DFT results

compound & symmetry & theory & result \\
\hline
ScPd2AgAl2 & P-3m1 & r²SCAN & unscreened Drude plasma energy 5.79 eV; minimum unscreened plasma energy over polarizations 5.03 eV; lowest plasmon energy 12.55 eV; −ε$_{1}$/ε$_{2}$ at 633 nm 0.74; solar absorptance at zero transmittance 34 %; light transmittance τ$_{v}$ of a 10 nm layer 41 % \\
Ag$_{2}$BaMg$_{2}$Sn$_{2}$ & No. 166 & r²SCAN & unscreened Drude plasma energy 3.55 eV; minimum unscreened plasma energy over polarizations 2.71 eV; lowest plasmon energy 10.83 eV; solar absorptance at zero transmittance 53 %; light transmittance τ$_{v}$ of a 10 nm layer 24 %; width of the hyperbolic frequency range 0.00 eV \\
YAu3Zn3 & R-3 & r²SCAN & unscreened Drude plasma energy 3.56 eV; lowest plasmon energy 12.00 eV; −ε$_{1}$/ε$_{2}$ at 633 nm 0.11; solar absorptance at zero transmittance 38 %; light transmittance τ$_{v}$ of a 10 nm layer 19 %; width of the hyperbolic frequency range 0.00 eV \\
InLa$_{2}$Pd$_{4}$Zn$_{3}$ & No. 115 & r²SCAN & unscreened Drude plasma energy 4.26 eV; minimum unscreened plasma energy over polarizations 3.70 eV; lowest plasmon energy 11.13 eV; −ε$_{1}$/ε$_{2}$ at 633 nm 0.61; solar absorptance at zero transmittance 34 %; light transmittance τ$_{v}$ of a 10 nm layer 35 % \\
CaIr$_{2}$TaTi & No. 119 & r²SCAN & unscreened Drude plasma energy 3.47 eV; minimum unscreened plasma energy over polarizations 3.41 eV; lowest plasmon energy 13.16 eV; solar absorptance at zero transmittance 51 %; light transmittance τ$_{v}$ of a 10 nm layer 34 %; width of the hyperbolic frequency range 0.00 eV \\
Al$_{2}$Cu$_{3}$Mg & No. 123 & r²SCAN & unscreened Drude plasma energy 7.03 eV; minimum unscreened plasma energy over polarizations 6.63 eV; lowest plasmon energy 15.25 eV; −ε$_{1}$/ε$_{2}$ at 633 nm 0.45; solar absorptance at zero transmittance 27 %; light transmittance τ$_{v}$ of a 10 nm layer 13 % \\
F$_{9}$NaPb$_{2}$Rb$_{3}$ & No. 164 & r²SCAN & unscreened Drude plasma energy 1.25 eV; minimum unscreened plasma energy over polarizations 0.35 eV; lowest plasmon energy 0.84 eV; interband transition threshold 4.07 eV; width of the transparency window above the plasmon 3.23 eV; solar absorptance at zero transmittance 88 % \\
LaYNb & P4/nmm & r²SCAN & unscreened Drude plasma energy 3.40 eV; minimum unscreened plasma energy over polarizations 2.48 eV; lowest plasmon energy 11.27 eV; −ε$_{1}$/ε$_{2}$ at 633 nm 0.23; solar absorptance at zero transmittance 37 %; light transmittance τ$_{v}$ of a 10 nm layer 22 % \\
La4PS3 & I4/mmm & r2SCAN+rVV10 & unscreened Drude plasma energy 4.97 eV; minimum unscreened plasma energy over polarizations 4.69 eV; lowest plasmon energy 1.92 eV; width of the transparency window above the plasmon 0.00 eV; solar absorptance at zero transmittance 47 %; light transmittance τ$_{v}$ of a 10 nm layer 79 % \\
Au$_{2}$Ca$_{2}$La & No. 59 & r²SCAN & unscreened Drude plasma energy 2.85 eV; minimum unscreened plasma energy over polarizations 2.05 eV; lowest plasmon energy 10.86 eV; −ε$_{1}$/ε$_{2}$ at 633 nm 0.76; solar absorptance at zero transmittance 38 %; light transmittance τ$_{v}$ of a 10 nm layer 46 % \\
Ni$_{2}$PTe$_{2}$ & No. 194 & r2SCAN+rVV10 & unscreened Drude plasma energy 5.02 eV; minimum unscreened plasma energy over polarizations 1.29 eV; lowest plasmon energy 18.90 eV; −ε$_{1}$/ε$_{2}$ at 633 nm 0.05; solar absorptance at zero transmittance 41 %; light transmittance τ$_{v}$ of a 10 nm layer 26 % \\
Ga$_{2}$NV$_{4}$ & No. 141 & r²SCAN & unscreened Drude plasma energy 1.99 eV; minimum unscreened plasma energy over polarizations 1.51 eV; lowest plasmon energy 16.15 eV; solar absorptance at zero transmittance 43 %; light transmittance τ$_{v}$ of a 10 nm layer 21 %; width of the hyperbolic frequency range 0.00 eV \\
Sc6P2OS3 & C2/m & r²SCAN & unscreened Drude plasma energy 3.03 eV; minimum unscreened plasma energy over polarizations 2.49 eV; lowest plasmon energy 18.43 eV; −ε$_{1}$/ε$_{2}$ at 633 nm 0.11; solar absorptance at zero transmittance 50 %; light transmittance τ$_{v}$ of a 10 nm layer 69 % \\
Ir$_{6}$MnMo & No. 123 & r²SCAN & unscreened Drude plasma energy 5.43 eV; minimum unscreened plasma energy over polarizations 4.77 eV; −ε$_{1}$/ε$_{2}$ at 633 nm 0.06; solar absorptance at zero transmittance 31 %; light transmittance τ$_{v}$ of a 10 nm layer 7 %; width of the hyperbolic frequency range 0.00 eV \\
AgCaGe$_{2}$ & No. 11 & r²SCAN & unscreened Drude plasma energy 3.88 eV; minimum unscreened plasma energy over polarizations 3.41 eV; lowest plasmon energy 13.47 eV; solar absorptance at zero transmittance 51 %; light transmittance τ$_{v}$ of a 10 nm layer 29 %; width of the hyperbolic frequency range 0.00 eV \\
Ir$_{2}$MnNi & No. 123 & r²SCAN & unscreened Drude plasma energy 6.16 eV; minimum unscreened plasma energy over polarizations 5.60 eV; −ε$_{1}$/ε$_{2}$ at 633 nm 0.22; solar absorptance at zero transmittance 30 %; light transmittance τ$_{v}$ of a 10 nm layer 11 %; width of the hyperbolic frequency range 0.00 eV \\
In$_{3}$IrMg$_{3}$Pd$_{2}$ & No. 189 & r²SCAN & unscreened Drude plasma energy 4.72 eV; minimum unscreened plasma energy over polarizations 4.45 eV; lowest plasmon energy 12.39 eV; −ε$_{1}$/ε$_{2}$ at 633 nm 0.72; solar absorptance at zero transmittance 34 %; light transmittance τ$_{v}$ of a 10 nm layer 33 % \\
PtSn$_{4}$ & No. 68 & r²SCAN & unscreened Drude plasma energy 3.82 eV; minimum unscreened plasma energy over polarizations 3.66 eV; lowest plasmon energy 14.56 eV; −ε$_{1}$/ε$_{2}$ at 633 nm 0.21; solar absorptance at zero transmittance 32 %; light transmittance τ$_{v}$ of a 10 nm layer 12 % \\
Au$_{8}$Mg$_{2}$Pd & No. 12 & r²SCAN & unscreened Drude plasma energy 6.47 eV; minimum unscreened plasma energy over polarizations 6.07 eV; −ε$_{1}$/ε$_{2}$ at 633 nm 1.4; solar absorptance at zero transmittance 26 %; light transmittance τ$_{v}$ of a 10 nm layer 40 %; width of the hyperbolic frequency range 0.00 eV \\
AuLa$_{2}$Pd & No. 11 & r²SCAN & unscreened Drude plasma energy 4.24 eV; minimum unscreened plasma energy over polarizations 3.92 eV; lowest plasmon energy 11.77 eV; −ε$_{1}$/ε$_{2}$ at 633 nm 0.34; solar absorptance at zero transmittance 42 %; light transmittance τ$_{v}$ of a 10 nm layer 40 % \\
B$_{2}$BaCaPd$_{8}$ & No. 191 & r²SCAN & unscreened Drude plasma energy 3.36 eV; minimum unscreened plasma energy over polarizations 3.03 eV; lowest plasmon energy 8.39 eV; solar absorptance at zero transmittance 44 %; light transmittance τ$_{v}$ of a 10 nm layer 26 %; width of the hyperbolic frequency range 0.00 eV \\
Cr$_{5}$Rh & No. 123 & r²SCAN & unscreened Drude plasma energy 3.36 eV; minimum unscreened plasma energy over polarizations 2.52 eV; lowest plasmon energy 9.72 eV; solar absorptance at zero transmittance 45 %; light transmittance τ$_{v}$ of a 10 nm layer 16 %; width of the hyperbolic frequency range 0.00 eV \\
Se$_{3}$Si$_{2}$TeY$_{6}$ & No. 12 & r2SCAN+rVV10 & unscreened Drude plasma energy 3.58 eV; minimum unscreened plasma energy over polarizations 3.00 eV; lowest plasmon energy 16.13 eV; solar absorptance at zero transmittance 62 %; light transmittance τ$_{v}$ of a 10 nm layer 48 %; width of the hyperbolic frequency range 0.00 eV \\
AuGa$_{3}$Mg$_{2}$ & No. 25 & r²SCAN & unscreened Drude plasma energy 7.40 eV; minimum unscreened plasma energy over polarizations 5.35 eV; lowest plasmon energy 12.17 eV; −ε$_{1}$/ε$_{2}$ at 633 nm 0.16; solar absorptance at zero transmittance 24 %; light transmittance τ$_{v}$ of a 10 nm layer 12 % \\
AgAu$_{2}$In$_{2}$Mg$_{5}$ & No. 127 & r²SCAN & unscreened Drude plasma energy 5.99 eV; minimum unscreened plasma energy over polarizations 5.82 eV; lowest plasmon energy 9.82 eV; −ε$_{1}$/ε$_{2}$ at 633 nm 2.2; solar absorptance at zero transmittance 14 %; light transmittance τ$_{v}$ of a 10 nm layer 23 % \\
Sc2VRu3 & Cmmm & r²SCAN & unscreened Drude plasma energy 4.89 eV; minimum unscreened plasma energy over polarizations 4.59 eV; lowest plasmon energy 10.90 eV; solar absorptance at zero transmittance 41 %; light transmittance τ$_{v}$ of a 10 nm layer 13 %; width of the hyperbolic frequency range 0.00 eV \\
rock-salt thulium monosulphide & - & r²SCAN & unscreened Drude plasma energy 7.35 eV; lowest plasmon energy 3.28 eV; width of the transparency window above the plasmon 0.00 eV; −ε$_{1}$/ε$_{2}$ at 633 nm 4.7; solar absorptance at zero transmittance 17 %; light transmittance τ$_{v}$ of a 10 nm layer 73 % \\
LiLa2Ge4Si2 & Cmmm & r²SCAN & unscreened Drude plasma energy 4.36 eV; minimum unscreened plasma energy over polarizations 1.93 eV; lowest plasmon energy 14.69 eV; −ε$_{1}$/ε$_{2}$ at 633 nm 0.32; solar absorptance at zero transmittance 37 %; light transmittance τ$_{v}$ of a 10 nm layer 30 % \\
Ag$_{6}$Sn & No. 166 & r²SCAN & unscreened Drude plasma energy 7.21 eV; minimum unscreened plasma energy over polarizations 7.04 eV; −ε$_{1}$/ε$_{2}$ at 633 nm 1.0; solar absorptance at zero transmittance 25 %; light transmittance τ$_{v}$ of a 10 nm layer 33 %; width of the hyperbolic frequency range 0.00 eV \\
SbSi$_{2}$Zr$_{5}$ & No. 140 & r²SCAN & unscreened Drude plasma energy 2.45 eV; minimum unscreened plasma energy over polarizations 2.31 eV; lowest plasmon energy 17.43 eV; solar absorptance at zero transmittance 49 %; light transmittance τ$_{v}$ of a 10 nm layer 28 %; width of the hyperbolic frequency range 0.00 eV \\
Ta2Co3Ni3 & Pmmm & r²SCAN & unscreened Drude plasma energy 2.92 eV; minimum unscreened plasma energy over polarizations 2.74 eV; lowest plasmon energy 17.01 eV; solar absorptance at zero transmittance 39 %; light transmittance τ$_{v}$ of a 10 nm layer 9 %; width of the hyperbolic frequency range 0.00 eV \\
AlNi$_{5}$ & No. 65 & r²SCAN & unscreened Drude plasma energy 4.83 eV; minimum unscreened plasma energy over polarizations 4.46 eV; −ε$_{1}$/ε$_{2}$ at 633 nm 0.48; solar absorptance at zero transmittance 31 %; light transmittance τ$_{v}$ of a 10 nm layer 21 %; average interband contribution to Im(ε) in the 800–2500 nm range 52 \\